Simulation summary

Compound  Symmetry  Method  Lowest zone-center optical phonon frequency (negative if imaginary) [cm^-1]
Cu4Pd4Pt  I4/mmm  DFT-PBEsol  93.22